Calculated properties

1. SnPdCe (P-62m, no. 189): DFT-r2SCAN first-neighbor distance r(Pd–Sn) 2.82 Å, first-neighbor distance r(Ce–Pd) 3.10 Å
2. IrHF6 (C2/m, no. 12): r2SCAN+rVV10 energy separation to the next valence band of the same spin 0.41 eV
3. WAlKO5 (C2/c, no. 15): DFT-r2SCAN non-SOC r2SCAN band gap 3.03 eV
4. ordered MnTe0.75Se0.25 (P-6m2, no. 187): DFT-r2SCAN m_h* (ab plane) 0.24 m_e, c-axis hole effective mass 0.84 m_e